Computed values

Fm-3m Pt(110) on Aea2 Si2CN4(100), fit 2 was studied in r2SCAN+rVV10 with HSE06 band edges (remark: this method failed a lab check: a barrier's change between two metals on one substrate), where its electron Schottky barrier equals 3.66 eV and its hole Schottky barrier equals 2.11 eV.
Within r2SCAN with HSE06 band edges, the NiGe/Ge(110) interface is found to have an electron Schottky barrier of 0.566 eV and a hole Schottky barrier of 0.0869 eV. When NiGe on Ge is measured, the Schottky barrier for electrons is 0.51 eV (single crystal, (100) face, n-type, P incorporated at interface, current-voltage) and the Schottky barrier for holes is 0.49 eV (film, 298 K, sulfur-segregated interface, approximate, I-V thermionic emission).
the Rh(111)–corundum-type Al2O3(0001) interface was studied in r2SCAN+rVV10 with HSE06 band edges, where its electron Schottky barrier equals 5.54 eV.
Within r2SCAN+rVV10 with HSE06 band edges, a film of Mo(110) on rhombohedral Al2O3(01-12), coincidence cell 2 (remark: this method failed a lab check: a barrier's change between two metals on one substrate) is found to have an electron Schottky barrier of 3.54 eV and a hole Schottky barrier of 4.66 eV.
Within r2SCAN+rVV10 with HSE06 band edges, a NbSe2 contact to 1L Sb2Te3 (remark: this method failed a lab check: a barrier's change between two contacts, against spectra) is found to have an electron Schottky barrier of 0.542 eV and a hole Schottky barrier of 0.192 eV.
Within r2SCAN+rVV10 with HSE06 band edges, a film of LuS(100) on La2O2Te(102) (remark: this method failed a lab check: a barrier's change between two metals on one substrate) is found to have an electron Schottky barrier of 0.586 eV and a hole Schottky barrier of 2.03 eV.
Within r2SCAN+rVV10 with HSE06 band edges, the Rh(001)–baddeleyite-type ZrO2(001) interface is found to have an electron Schottky barrier of 1.76 eV.
Within r2SCAN with HSE06 band edges, CoSi2 on GaP(110) (remark: this method failed a lab check: a barrier's change between two contacts on one III–V crystal; this method failed a lab check: a barrier's change between two nitrides or other such compounds on Si or Ge) is found to have an electron Schottky barrier of 1.33 eV and a hole Schottky barrier of 0.902 eV.